{"compound": "Ba3FeSn2O9", "space_group": "P-3m1", "system": "+0.8% uniaxial strain along [11-20]", "method": "optPBE-vdW", "calculated band gap [eV]": 0.00}